Calculated properties

When tetragonal LiFeBr4 in I-4 is calculated with HISS, the net spin moment is 0.83 μ_B/atom.
We ran WC on tetragonal La5YAu4Ag2 in I4mm and found that its DOS near EF (about ±0.4 eV) is 0.960 states/eV per atom.
We ran r²SCAN+D3(BJ) on LiAsCO in Cmcm and found that its hole effective mass mh* harmonically averaged over directions is 0.739 m_e, its Voigt–Reuss–Hill shear modulus is 8.45 GPa, its E_Hill is 22.79 GPa and its ν (Hill average) is 0.348.
When rhombohedral GaAl6P4As3 in R3m is calculated with PBEsol, the heat of formation is -0.48 eV per atom.
When monoclinic ordered Cd0.25Zn0.75S0.5Se0.5 in Pm is calculated with HSE06, the ⟨dNN⟩ (Cd site, 4-fold coordination) is 2.562 angstrom.
We ran LDA on tetragonal MgAg2SiS4 in P-42m and found that its CBM effective mass is 0.34 m_e.
When orthorhombic ordered Ge0.125Si0.875 in Pmm2 (uniaxial ε_[001] = +3%, ε⊥ = 0) is calculated with MACE-MPA-0 (machine-learned potential), the E_strained − E_unstrained is 7.330 meV/atom and the uniaxial stress (+ tensile, − compressive) is 3.789 GPa.
When Au3Cu5 in Cmmm (+1.2% biaxial strain in the (001) plane) is calculated with EAM (force field) (remark: without LO-TO splitting), the highest phonon wavenumber at q = 0 (without LO–TO splitting) is 220 cm^-1.
We ran PBEsol on hexagonal Fe3Pb in P6_3/mmc (remark: without LO-TO splitting) and found that its highest phonon wavenumber at q = 0 (without LO–TO splitting) is 254 cm^-1.
When Ru5Ge in P-3m1 is calculated with optPBE-vdW, the DOS near EF (about ±0.2 eV) is 1.266 states/eV per atom.
When tetragonal TiCo2Ni in P4/mmm is calculated with r2SCAN (remark: doubtful), the heat of formation is -0.29 eV per atom.
We ran SG4 on cubic PtZnSi in F-43m and found that its C44 is 15.04 GPa, its ν (Hill average) is 0.462, its polycrystalline P-wave velocity is 4.178 km/s, its aggregate shear-wave velocity VS is 1.115 km/s and its Debye temperature (elastic) is 150.0 K.